Calculated properties

A neutral Se vacancy in Ag2CdGeSe4 (I-4) (Se-rich) was studied in r2SCAN+rVV10, where its E$_{form}$ equals 1.88 eV.
Within r²SCAN, Zr$_{5}$In$_{3}$ (P6$_{3}$/mcm) is found to have a G-modulus of 48 GPa and a tensile modulus of 124 GPa.